First-principles data

With HSE, we obtain for the (100) surface of CoNi4 (I4/m) (8.2 Å film) a net moment of 1.12 μB/atom.
With LDA, we obtain for intermetallic CaRuSn(100) surface (P4/nmm, no. 129) (13.5 Å thick) (remark: doubtful: it includes the strain energy of another functional's geometry) a surface energy of 1.37 J/m2.